Calculations on InBi (indium bismuthide) in P2/m, no. 10 (P2/m ordered phase, 42% dissimilar pairs) with MS0 (remark: doubtful: it includes the strain energy of another functional's geometry) yield an E_rel (reference: P2/m ordering, 50% unlike pairs) of 13.10 meV/atom.